fluorine-passivated α-Al2O3(0001) with 15.3 fluorine atoms per nm², reaction Al(en)* + 3 F* → Al vacancy + AlF3(en)(g) (en = ethylenediamine) at a top Al atom (originally bonded to 3 O and 3 F), 1.37 nm² supercell; RPBE//r²SCAN+rVV10 (remark: not checked against measurements); energy to desorb the etch product: 0.90 eV
GaF3(01-12) at its sixfold site, reaction GaCl2* + F* → Ga vacancy + GaFCl2(g) at a top Ga atom (originally bonded to 6 F), 2.01 nm² cell; r²SCAN+rVV10 (remark: not checked against measurements; a state may be metastable); energy to desorb the etch product: 3.91 eV
fluorinated β-Ga2O3(010) with 11.6×10¹⁴ F/cm², reaction GaBr3* → Ga vacancy + GaBr3(g) at a top Ga atom (originally bonded to 3 F and 2 O), 1.37 nm² supercell; r²SCAN+rVV10 (remark: not checked against measurements; a state may be metastable; the surface is metastable, as it has a lower form); energy to desorb the etch product: 3.60 eV
(111) CdF2, reaction Cd(CH3)* + F* → Cd vacancy + CdF(CH3)(g) at a top Cd atom (originally bonded to 7 F), 1.50 nm² supercell; rev-vdW-DF2//r²SCAN+rVV10 (remark: not checked against measurements; a state may be metastable); energy to desorb the etch product: 2.27 eV
ScF3(100) at its fivefold site, reaction Sc(acac)3* → Sc vacancy + Sc(acac)3(g) at a top Sc atom (originally bonded to 5 F), 1.62 nm² supercell; RPBE//r²SCAN+rVV10 (remark: not checked against measurements; a state may be metastable; includes a rearrangement of the surface; the vacancy's form may be peculiar to r2SCAN+rVV10); energy to desorb the etch product: -0.34 eV
(10-14) NiCl2, reaction Ni(CO)2* + 2 Cl* → Ni vacancy + NiCl2(CO)2(g) at a top Ni atom (originally bonded to 5 Cl), 1.44 nm² supercell; r²SCAN+rVV10 (remark: not checked against measurements); energy to desorb the etch product: 2.03 eV
HfF4(100) with an extra HfF4 formula unit, reaction Hf(CH3)2* + 2 F* → HfF2(CH3)2(g) at the added Hf atom (originally bonded to 6 F), 1.52 nm² supercell; r²SCAN+rVV10 (remark: not checked against measurements); energy to desorb the etch product: 1.98 eV
clean NiO(100) surface, reaction Ni(HCOO)2* + 2 H* (on O) → Ni vacancy holding 2 H + Ni(HCOO)2(g) at a top Ni atom (originally bonded to 5 O), 1.38 nm² supercell; RPBE//r²SCAN+rVV10 (remark: not checked against measurements; another spin state is close in energy); energy to desorb the etch product: 1.25 eV